[rev-vdW-DF2] trigonal HfWS2Te2 [P-3m1], -1.5% (0001) biaxial strain, out-of-plane dimension fixed (remark: doubtful): strain energy = 6.102 meV atom⁻¹
[MEAM (force field)] tetragonal Ni3Ti5 [P4/mmm], +2.4% (001) biaxial strain, out-of-plane dimension fixed: strain energy = 13.71 meV atom⁻¹, average in-plane stress (tensile positive) = 6.112 GPa